Q: What does MACE-MPA-0 (machine-learned potential) give for nickel selenite (Pnma) (-3% biaxial strain in the (001) plane) (remark: not the ground state)?
A: The E$_{strain}$ is 12.22 meV atom⁻¹ and the average in-plane stress (tensile positive) is -5.791 GPa.